Crystal, System, Theory, Remark, Defect-induced increase in the s-electron population of the atom's sphere
non-crystalline Ga-Zn oxide of metal composition Ga:Zn = 1:2, "Zn atom (with a share of the trapped electrons; neighbours O at 2.01, 2.14 and 2.19 Å; nearest metal Zn at 2.46 Å; 1.97 Å from the defect) at an O vacancy (charge 0; the missing O was bonded to 4 Zn; nearest metals Zn at 1.7 Å, Zn at 1.8 Å, Zn at 2.0 Å, Zn at 3.1 Å and Zn at 3.3 Å)", r²SCAN, a learned potential made the glass, 0.13